DFT results

According to PBEsol on HSE06 geometries, the fluorine–vacancy complex (F_i–V_Si) in 4H-SiC (4H polytype, charge 0, spin 3/2, on the hexagonal site of Si, about Cs symmetry, nucleus: F with 1 C at 1.44 Å, part of the defect, 2.45 Å from the atom with the most spin) (remark: a state with opposed spins is lower; not HSE06's ground state; in a test radical the isotropic part was over 25% off the all-electron value) has an isotropic part of the fluorine-19 hyperfine coupling of 351 MHz and a ¹⁹F dipolar hyperfine coupling T (A∥ = A_iso + 2T) of -21.6 MHz.

According to DD-PBE0 on HSE06 geometries, F on O's site next to interstitial H in monoclinic HfO2 [P21/c] (charge -1, spin 1/2, on the O site with 3 Hf at a mean 2.08 Å, about C1 symmetry, nucleus: F with 1 H at 2.14 Å and 3 Hf at 2.18 to 2.27 Å, part of the defect, 2.19 Å from the atom with the most spin) (remark: this charge is never the stable one) has an isotropic part of the fluorine-19 hyperfine coupling of 13.5 MHz, a ¹⁹F dipolar hyperfine coupling T (A∥ = A_iso + 2T) of 4.93 MHz and a net unpaired spin inside the atomic Voronoi polyhedron of 0.007 electrons.

At the HSE06 hybrid DFT level, the fluorine–aluminum complex (FO–AlSi) in α-quartz SiO2 (charge -1, spin 1/2, about C1 symmetry, nucleus: F with 1 Al at 1.76 Å, part of the defect, 2.08 Å from the atom with the most spin) (remark: this charge is never the stable one; in a test radical the isotropic part was over 25% off the all-electron value) shows an isotropic part of the fluorine-19 hyperfine coupling of 965 MHz and a ¹⁹F dipolar hyperfine coupling T (A∥ = A_iso + 2T) of 213 MHz.